Compound  Space group  Case  Theory  E_vac − E_VBM [eV]
ordered Sn₀.₅Ge₀.₅Bi₂Te₄  No. 12  atomically thin sheet, 1-layer slab  DFT (LDA)  5.2
PdPtS₂  No. 25  (110) surface, thickness t = 12.1 Å  DFT-PBEsol  5.4